Computed values

r2SCAN + Boltzmann transport gives Si-terminated fluorite NiSi2(111) under a thin melt-quenched Ru layer (layer of 30 atoms per nm², mean of 2 samples, cut with its top layer 0.78 Å above the next (Ni) layer, 151 Å² surface cell) (remark: this method missed its lab check on pure metals; a learned potential made the layer; so thin a layer can crystallize, which makes the result depend on the cell) a diffuseness 1 - p of electron scattering (share of drift momentum lost, 0 if specular) of 0.727 and an added resistivity times thickness per surface of a thick film of 22.04 μΩ cm nm. LAK + Boltzmann transport predicts that Al/Ti-terminated D022 Al3Ti(001) with a flat, clean surface (primitive surface cell) (remark: the same calculation in r2SCAN missed its lab check on pure metals) has a diffuseness 1 - p of electron scattering (share of drift momentum lost, 0 if specular) of 0.117, an added resistivity times thickness per surface of a thick film of 2.80 μΩ cm nm, a diffuseness 1 - p of electron scattering (share of drift momentum lost, 0 if specular) (before relaxation) of 0.100 and an added resistivity times thickness per surface of a thick film (if it were fully diffuse) of 23.98 μΩ cm nm. PBEsol + Boltzmann transport gives O/bcc-W(100) (3.7 atoms nm⁻², randomly deposited, then annealed) (mean of 2 samples, 161 Å² surface cell) (remark: the same calculation in r2SCAN missed its lab check; the bare face reconstructs in this cell) a diffuseness 1 - p of electron scattering (share of drift momentum lost, 0 if specular) of 0.766 and an added resistivity times thickness per surface of a thick film of 13.26 μΩ cm nm. LAK + Boltzmann transport gives bcc Mo(100) roughened by 0.5 monolayer of its own atoms on random lattice sites (mean of 2 samples, 159 Å² surface cell) (remark: the same calculation in r2SCAN missed its lab check; the bare face reconstructs in this cell) a diffuseness 1 - p of electron scattering (share of drift momentum lost, 0 if specular) of 0.808 and an added resistivity times thickness per surface of a thick film of 10.86 μΩ cm nm. PBEsol + Boltzmann transport gives Al3Li(111) (L1_2, Cu3Au prototype) with one O* adsorbate per cell (111 Å² surface cell) (remark: the same calculation in r2SCAN missed its lab check on pure metals) a diffuseness 1 - p of electron scattering (share of drift momentum lost, 0 if specular) of 0.690, an added resistivity times thickness per surface of a thick film of 9.76 μΩ cm nm, a diffuse-scattering cross-section per defect of 0.5 Å² and a rise in resistivity times thickness over the clean surface's, scaled to one defect per nm² of 0.07 μΩ cm nm. PBEsol + Boltzmann transport gives C/AuAl2(110) (fluorite structure, 1 adatom/cell) (153 Å² surface cell) (remark: the same calculation in r2SCAN missed its lab check on pure metals; the bare face reconstructs in this cell) a diffuseness 1 - p of electron scattering (share of drift momentum lost, 0 if specular) of 0.767, an added resistivity times thickness per surface of a thick film (averaged over current directions) of 13.48 μΩ cm nm, an added resistivity times thickness per surface of a thick film (current along [1-10]) of 13.91 μΩ cm nm, an added resistivity times thickness per surface of a thick film (current along [001]) of 13.07 μΩ cm nm, a diffuse-scattering cross-section per defect of 73.5 Å² and a rise in resistivity times thickness over the clean surface's, scaled to one defect per nm² of 12.91 μΩ cm nm. LAK + Boltzmann transport gives the clean, flat (111) facet of CsCl-structured NiAl with Al termination (128 Å² surface cell) (remark: the same calculation in r2SCAN missed its lab check on pure metals) a diffuseness 1 - p of electron scattering (share of drift momentum lost, 0 if specular) of 0.778, an added resistivity times thickness per surface of a thick film of 12.34 μΩ cm nm, a diffuseness 1 - p of electron scattering (share of drift momentum lost, 0 if specular) (before relaxation) of 0.780 and an added resistivity times thickness per surface of a thick film (if it were fully diffuse) of 15.86 μΩ cm nm. r2SCAN + Boltzmann transport predicts that face-centred cubic rhodium (111) with 8.0 × 10¹⁸ carbon atoms per m², deposited randomly and annealed (mean of 2 samples, 100 Å² surface cell) (remark: this method missed its lab check) has a diffuseness 1 - p of electron scattering (share of drift momentum lost, 0 if specular) of 0.870 and an added resistivity times thickness per surface of a thick film of 4.51 μΩ cm nm. LAK + Boltzmann transport gives hcp Ru(10-11) with a flat, clean surface (cut with its top layer 0.34 Å above the next, 105 Å² surface cell) (remark: the same calculation in r2SCAN missed its lab check) a diffuseness 1 - p of electron scattering (share of drift momentum lost, 0 if specular) of 0.525, an added resistivity times thickness per surface of a thick film (averaged over current directions) of 4.72 μΩ cm nm, an added resistivity times thickness per surface of a thick film (current along [1-210]) of 3.95 μΩ cm nm, an added resistivity times thickness per surface of a thick film (current along [10-1-2]) of 5.49 μΩ cm nm, a diffuseness 1 - p of electron scattering (share of drift momentum lost, 0 if specular) (before relaxation) of 0.531 and an added resistivity times thickness per surface of a thick film (if it were fully diffuse) of 8.99 μΩ cm nm. r2SCAN + Boltzmann transport gives Al-terminated L12 Al3Sc(100) with one adsorbed O atom per cell (134 Å² surface cell) (remark: this method missed its lab check on pure metals) a diffuseness 1 - p of electron scattering (share of drift momentum lost, 0 if specular) of 0.278, an added resistivity times thickness per surface of a thick film of 7.45 μΩ cm nm, a diffuse-scattering cross-section per defect of 34.7 Å² and a rise in resistivity times thickness over the clean surface's, scaled to one defect per nm² of 9.30 μΩ cm nm. LAK + Boltzmann transport predicts that Pmmn Cu3Al(100) under a thin melt-quenched TiN layer (layer of 43 atoms per nm², mean of 2 samples, 92 Å² surface cell, with the a axis shorter than b) (remark: the same calculation in r2SCAN missed its lab check on pure metals; a learned potential made the layer; so thin a layer can crystallize, which makes the result depend on the cell) has a diffuseness 1 - p of electron scattering (share of drift momentum lost, 0 if specular) of 0.924, an added resistivity times thickness per surface of a thick film (averaged over current directions) of 16.33 μΩ cm nm, an added resistivity times thickness per surface of a thick film (current along [001]) of 14.98 μΩ cm nm and an added resistivity times thickness per surface of a thick film (current along [010]) of 17.68 μΩ cm nm. LAK + Boltzmann transport predicts that Ta/Ir(100) interface with fcc Ir and a thin melt-quenched Ta layer (layer of 26 atoms per nm², mean of 2 samples, 118 Å² surface cell) (remark: the same calculation in r2SCAN missed its lab check; a learned potential made the layer; so thin a layer can crystallize, which makes the result depend on the cell; the samples are probably one ordered structure) has a diffuseness 1 - p of electron scattering (share of drift momentum lost, 0 if specular) of 0.586 and an added resistivity times thickness per surface of a thick film of 4.40 μΩ cm nm.